r2SCAN+D4 gives Ge2OS (P21) a ΔEf of -0.7 eV atom⁻¹.
G₀W₀@r2SCAN predicts that γ-ZnCl2 has a calculated Eg^G₀W₀ of 6.64 eV.
r2SCAN, against HSE06's band edges predicts that a P-for-Si substitution in cubic perovskite SrSiO3 has a dopant donor ionization energy EC − ED of 1.00 eV, an acceptor transition level relative to the valence band maximum of 3.72 eV and a trap depth of the deepest defect level, relative to the nearest band edge of 1.00 eV.
DFT-PBEsol gives CaTc3Rh3P4 (#187) a ΔEf of -0.9 eV atom⁻¹.